{"compound": "Hf2NiSi3", "space_group": "Fmmm", "method": "MACE-MPA-0 (machine-learned potential)", "remark": "without LO-TO splitting", "ω_max(Γ) [cm⁻¹]": 505}
{"compound": "ScVIr6", "space_group": "P4/mmm", "method": "PET-OMat-S (machine-learned potential)", "remark": "without LO-TO splitting", "ω_max(Γ) [cm⁻¹]": 274}
{"compound": "AlRh4Sc2Zn", "space_group": "R-3m", "method": "PBEsol", "remark": "without LO-TO splitting", "ω_max(Γ) [cm⁻¹]": 300}
{"compound": "gamma-titanium aluminide", "system": "under uniaxial strain of +2.25% in the [110] direction", "method": "LDA", "remark": "without LO-TO splitting", "ω_max(Γ) [cm⁻¹]": 319}